Computed values

Crystal, System, Theory, Remark, ΔE vs. the mean of the q+1 and q−1 charge states (state q never stable if ΔE > 0) [eV]
a-InGaZnO4, "O vacancy (charge +1; the missing O was bonded to 2 In, 1 Ga and 1 Zn; nearest metals Ga at 1.7 Å, In at 2.4 Å, Zn at 2.6 Å, In at 2.8 Å and Zn at 3.2 Å)", hybrid DFT (HSE06), not checked against measurements; a learned potential made the glass, 0.49
amorphous Ga-Zn oxide (Ga:Zn = 1:2), "O vacancy (charge +1; the missing O was bonded to 1 Ga and 3 Zn; nearest metals Zn at 2.0 Å, Zn at 2.1 Å, Zn at 2.3 Å, Zn at 3.0 Å and Ga at 3.0 Å)", hybrid DFT (HSE06), not checked against measurements; a learned potential made the glass, 0.81
a-InGaZnO (In:Ga:Zn = 2:1:3), "O vacancy holding one H (charge 0; as H on metal; the missing O was bonded to 2 In, 1 Ga and 1 Zn; nearest metals Zn at 2.1 Å, In at 2.2 Å, In at 2.2 Å, Ga at 2.2 Å and Zn at 3.4 Å)", hybrid DFT (HSE06), not checked against measurements; a learned potential made the glass, 2.00
a-Ga2O3, "O vacancy (charge +1; the missing O was bonded to 3 Ga; nearest metals Ga at 1.9 Å, Ga at 2.4 Å, Ga at 3.0 Å, Ga at 3.2 Å and Ga at 3.7 Å)", hybrid DFT (HSE06), not checked against measurements; a learned potential made the glass, 0.45